DFT results

* CsAlVF6 in Imma: r2SCAN+U onset of opposite-spin states below the top of the valence band 5.32 eV, opposite-spin conduction band edge above the CBM 0.23 eV
* triclinic V4O3F9 in P1, #1: r2SCAN+U onset of opposite-spin states below the top of the valence band 2.52 eV, opposite-spin conduction band edge above the CBM 1.04 eV
* monoclinic Yb(H2PO2)3 in C2/m, #12: r2SCAN+rVV10 onset of opposite-spin states below the top of the valence band 0.34 eV, opposite-spin conduction band edge above the CBM 4.18 eV
* tetragonal K2NiWO2(PO4)2 in P41212, #92: r2SCAN+U onset of opposite-spin states below the top of the valence band 0.07 eV, opposite-spin conduction band edge above the CBM 0.11 eV
* RbYb(SO4)2 in P2/c: r²SCAN onset of opposite-spin states below the top of the valence band 0.13 eV, opposite-spin conduction band edge above the CBM 5.85 eV
* Li4MnCr3(PO4)4 in Pm: r2SCAN+U onset of opposite-spin states below the top of the valence band 0.02 eV, opposite-spin conduction band edge above the CBM 0.27 eV
* rhombohedral Na3Tl3PuI8 in R-3m, #166: r2SCAN+U onset of opposite-spin states below the top of the valence band 2.66 eV, opposite-spin conduction band edge above the CBM 0.03 eV
* hexagonal Eu3WO6(BO3) in P63, #173: r²SCAN onset of opposite-spin states below the top of the valence band 0.41 eV, opposite-spin conduction band edge above the CBM 2.73 eV
* Na3PuI6 in C2: r2SCAN+U onset of opposite-spin states below the top of the valence band 0.40 eV, opposite-spin conduction band edge above the CBM 1.76 eV
* KMnHP3O10 in P-1: r2SCAN+U onset of opposite-spin states below the top of the valence band 0.87 eV, opposite-spin conduction band edge above the CBM 2.17 eV
* monoclinic CrNpCl6 in C2/m, #12: r2SCAN+U+rVV10 onset of opposite-spin states below the top of the valence band 2.21 eV, opposite-spin conduction band edge above the CBM 1.83 eV
* MnInO3 in P63cm: r2SCAN+U onset of opposite-spin states below the top of the valence band 0.50 eV, opposite-spin conduction band edge above the CBM 0.61 eV
* tetragonal Cs2UIBr5 in I4mm, #107: r2SCAN+U onset of opposite-spin states below the top of the valence band 0.50 eV, opposite-spin conduction band edge above the CBM 1.01 eV
* orthorhombic Cs2CeBr5 in Pnma, #62: r2SCAN+U onset of opposite-spin states below the top of the valence band 1.02 eV, opposite-spin conduction band edge above the CBM 0.89 eV
* Cs2NiPu3O12 in P-1: r2SCAN+U onset of opposite-spin states below the top of the valence band 0.34 eV, opposite-spin conduction band edge above the CBM 0.37 eV
* monoclinic K4Ru2H7P4O18 in P21/c, #14: r²SCAN onset of opposite-spin states below the top of the valence band 0.62 eV, opposite-spin conduction band edge above the CBM 1.53 eV
* rhombohedral MnHf4(PO4)6 in R-3, #148: r2SCAN+U onset of opposite-spin states below the top of the valence band 0.00 eV, opposite-spin conduction band edge above the CBM 0.66 eV
* triclinic FeNbF6 in P-1, #2: r2SCAN+U onset of opposite-spin states below the top of the valence band 3.37 eV, opposite-spin conduction band edge above the CBM 0.56 eV
* trigonal NaAgPuCl6 in P-31c, #163: r2SCAN+U onset of opposite-spin states below the top of the valence band 0.01 eV, opposite-spin conduction band edge above the CBM 1.14 eV
* monoclinic Rb8Co3O8 in C2/m, #12: r2SCAN+U onset of opposite-spin states below the top of the valence band 0.67 eV, opposite-spin conduction band edge above the CBM 0.35 eV
* monoclinic K2Sr2NpO6 in C2/m, #12: r2SCAN+U onset of opposite-spin states below the top of the valence band 0.20 eV, opposite-spin conduction band edge above the CBM 0.12 eV
* monoclinic Mn9Fe4O24 in Cm, #8: r2SCAN+U onset of opposite-spin states below the top of the valence band 0.52 eV, opposite-spin conduction band edge above the CBM 0.07 eV
* monoclinic CsRbPuO3 in C2/c, #15: r2SCAN+U onset of opposite-spin states below the top of the valence band 1.00 eV, opposite-spin conduction band edge above the CBM 0.37 eV
* trigonal FrEuMo2O8 in P-3m1, #164: r2SCAN+U onset of opposite-spin states below the top of the valence band 0.50 eV, opposite-spin conduction band edge above the CBM 3.44 eV